| compound | system | theory | remark | shortest bond from adsorbate Cl to surface Ti [Å] |
|---|---|---|---|---|
| Si$_2$Cl$_6$ adsorbate on a clean TiN(100) substrate | 0.86 intact molecules per nm² | rev-vdW-DF2 | partly dissociated, with a bond stretched by over 18% | 2.44 |